Simulation summary

Calculations on As segregant at the coincidence interface between Cu(111) and β-Si3N4(0001) (most stable site, solute coverage 1 atom per 0.50 nm², 9:1 coincidence cell, 0° rotation, Si3N4 strained -0.3% and -0.3%) with DFT-r2SCAN (remark: an idealized interface, with no sites tried inside the Si3N4) yield a nearest Cu neighbor distance of the As solute of 2.49 Å, a net Bader charge of the As solute of -0.38 e, a Hirshfeld magnetic moment on the As solute atom of 0.00 Bohr magnetons and a Voronoi volume of the As solute of 13.4 Å3.